- tantalum phosphide (TaP) in I41md, no. 109, freestanding 1.14 nm (001) film, 8 atomic layers, unlike faces with the top one Ta-terminated, with 9 F atoms/nm² adsorbed in an ordered layer on the top face, 300 K, current along the more conductive in-plane <100> axis: DFT (r2SCAN) (remark: not checked against measurements; for the clean film: magnetic here, unlike the bulk, perhaps spuriously; for the clean film: functionals differ widely on its moments) ballistic conductance normalized to the clean-film value in the same crystallographic direction 1.43